Computed values

Formula & Space group & Case & Method & Result \\
\hline
ordered Mg0.25Zn0.5Cd0.25O & Pm & - & DFT-PBEsol & D_calc 5.340 g/cm^3; average distance from each atom to its closest neighbor 1.993 Å; lattice parameter a 5.745 Å; lattice parameter b 3.302 Å; lattice parameter c 5.763 Å; β angle of the conventional unit cell 109.4 deg \\
ordered Hf0.5Ti0.5N & P4/nmm & C_N center (next to 5 Hf and 1 Ti), x_C = 25% & DFT-PBE & mean density of states in a window of roughly ±0.4 eV centred on E_F 0.356 states/eV per atom \\
Co2NiSi6 & P-3m1 & Zn_Si center (next to 4 Co), site fraction 1/24 & DFT-PBE & lattice parameter a 3.812 Å; lattice parameter c 9.328 Å; average distance from the dopant site to its 4 nearest neighbors 2.430 Å; atomic volume change ΔΩ/Ω_0 0.816 % \\
NaH2As3O9 & P-1 & neutral O vacancy (site 4 of 9), 30-atom cell, from the pure elements & DFT-PBEsol & formation energy 2.59 eV \\